Simulation summary

Crystal, Space group, Method, Remark, Result
DyIrSi3, No. 107, r²SCAN+SOC, "The undoped crystal's own electrons and holes change the coefficient by 10 μV/K or more up to 10²¹ per cm³ at 300 K, up to 10²¹ at 600 K and up to 10²¹ at 900 K, and the second set's often at heavier doping and lower temperature too. Those values hang on the overlap, and on giving electrons and holes the same relaxation time. In the DFT code and without spin-orbit coupling, HSE06 gives these bands no gap", thermopower of the undoped material at 300 K assuming DOS-proportional scattering 7 uV/K; thermopower of the undoped material at 600 K assuming DOS-proportional scattering 11 uV/K; thermopower of the undoped material at 900 K assuming DOS-proportional scattering 14 uV/K
BeSnSb2, No. 122, HSE06+SOC, -, thermopower of the undoped material at 300 K assuming DOS-proportional scattering 343 uV/K; thermopower of the undoped material at 600 K assuming DOS-proportional scattering 123 uV/K; thermopower of the undoped material at 900 K assuming DOS-proportional scattering 79 uV/K
MgCd3O4, Cmmm, HSE06+SOC, -, thermopower of the undoped material at 900 K assuming DOS-proportional scattering -714 uV/K
Ca4BiAsO, No. 107, r²SCAN+SOC, -, thermopower of the undoped material at 600 K assuming DOS-proportional scattering -227 uV/K; thermopower of the undoped material at 900 K assuming DOS-proportional scattering -169 uV/K